First-principles data

Within PET-OMAD-S (machine-learned potential), Na substituting for Mg (NaMg) in triclinic Pb₅Mg₂Se₇ (P1̄, #2) (1 out of 4) is found to have a substitution energy of 0.45 eV. Within mBEEF, Rb substituting for Sr (RbSr) in rhombohedral SnIn₂SrO₆ (R3, #146) (1 out of 4) (remark: doubtful: it includes the strain energy of another functional's geometry) is found to have a substitution energy of 5.59 eV. Sb substituting for Sn (SbSn) in monoclinic ordered Sn₀.₂Ge₀.₈ (C2/m, #12) (1 out of 6) was studied in LDA (remark: doubtful: it includes the strain energy of another functional's geometry), where its substitution energy equals 0.31 eV. P substituting for Sn (PSn) (next to 2 Si and 2 Sn) in orthorhombic Sn₃Ge₈Si (Pmm2, #25) (1 out of 12) was studied in HSE, where its substitution energy equals 0.14 eV. Within GGA-PBEsol, Si substituting for O (SiO) (next to 1 In and 2 Ta) in wolframite indium tantalate (P2/c, #13) (1 out of 16) is found to have a substitution energy of 7.35 eV. Within LAK, N substituting for C (NC) in cubic Al₂Ta₃C (P4₁32, #213) (1 out of 4) (remark: doubtful) is found to have a substitution energy of -1.04 eV. Within HSE, Ge substituting for P (GeP) in chalcopyrite magnesium silicon phosphide (I4̄2d, #122) (1 out of 20) (remark: doubtful: it includes the strain energy of another functional's geometry) is found to have a substitution energy of 2.07 eV. Within r²SCAN, Mn substituting for As (MnAs) in luzonite Cu₃AsS₄ (1 out of 5) is found to have a substitution energy of -1.71 eV.